{"compound": "substitutional fluorine impurity (F_O) in low-density (4.75 g cm⁻³) amorphous InGaZnO4", "system": "on a host O site, original nearest neighbours Ga (1.83 Å), Ga (1.85 Å) and Zn (1.90 Å)", "method": "DFT-HSE06", "remark": "a learned potential made the glass; not checked against measurements; one site in one model", "Fermi level, counted upwards from the conduction band minimum, at which the ion takes two electrons and parts into a neutral O vacancy and a distant ion (charge +1) [eV]": 0.46}